A Ti atom (in Cl2HOTi; bonded to O and 2 Cl, and to 2 O of the surface) of the adsorbed product of the step O-TiCl3* + H2O → O-TiCl2(OH)* + HCl (earlier: TiCl4 binds at O-H and loses Cl as HCl) on amorphous InGaZnO4 with 6.9 OH groups/nm² (coverage = 0.86/nm2) was studied in r²SCAN ΔSCF on r²SCAN+rVV10 geometries (remark: its lab check passed, but had no case like this; one small patch, and a learned potential made the glass; the surface is metastable, as it has a lower form; its calibration, in a metal, may not carry over; the product may have lower forms; less sure, as electrons probably drifted into a level that the hole pulls down; less sure for a transition metal in a compound), where its core-level Ti 2p3/2 binding energy (from the vacuum level of the adsorbate-free surface, calibrated to one measured line) equals 462.75 eV.
Within PBEsol ΔSCF on r²SCAN+rVV10 geometries, a surface Ti atom (bonded to H and 5 N; 0.1 Å below the adsorbate-free surface's top heavy atom; one of 3 alike) beside the adsorbed product of the step SiH3* → SiH2* + H* (earlier: SiH3(NiPr2) dissociates at its bond to NiPr2) on bare (100) face of TiN (coverage = 0.86/nm2) (remark: its lab check passed, but had no case like this; its calibration, in a metal, may not carry over; the product may have lower forms) is found to have a core-level Ti 2p3/2 binding energy (from the Fermi level, calibrated to one measured line) of 454.79 eV.
Within r²SCAN ΔSCF, a Ti atom (bonded to 1 C at 2.13 Å, 4 Al at 2.68 to 3.00 Å and 1 Hf at 3.19 Å; 2.9 Å from the defect's centre; in the electrode's outer plane) at F on O's site (2.7 Å into the monoclinic HfO2(001) from the electrode's outer plane) in a stack of monoclinic HfO2(001) slab confined between the (001) faces of two Ti3AlC electrodes (remark: atoms' shifts narrowly missed their lab check; one small model of the interface; atoms move off their sites; the stack's own moments are left out) is found to have a core-level Ti 2p3/2 binding energy (from the Fermi level, calibrated to one measured line) of 454.34 eV and a core-level Ti 2p binding-energy shift (relative to the mean line inside the electrode without the defect) of 0.16 eV.
A Ti atom (in Cl2Ti; bonded to 2 Cl, and to 3 Ta of the surface) of the adsorbed product of the step TiCl3* → TiCl2* + Cl* (earlier: TiCl4 dissociates at its bond to Cl) on bare Ta(110) slab (coverage = 0.81/nm2) was studied in RPBE ΔSCF on r²SCAN+rVV10 geometries (remark: its lab check passed, but had no case like this; may be in another magnetic state; its calibration, in a metal, may not carry over; the product may have lower forms; less sure for a transition metal in a compound), where its core-level Ti 2p3/2 binding energy (from the Fermi level, calibrated to one measured line) equals 453.35 eV.
A surface Ti atom (bonded to 5 O, and to C of the adsorbate; 0.9 Å below the adsorbate-free surface's top heavy atom) beside the adsorbed product of the step ZnEt2 → ZnEt* + Et* on bare rutile TiO2(110) (coverage 0.87 per nm²) was studied in HSE06 ΔSCF on r²SCAN+rVV10 geometries (remark: its lab check passed, but had no case like this; its calibration, in a metal, may not carry over; the product may have lower forms; less sure, as electrons probably drifted into a level that the hole pulls down; less sure for a transition metal in a compound), where its core-level Ti 2p3/2 binding energy (from the vacuum level of the adsorbate-free surface, calibrated to one measured line) equals 463.29 eV.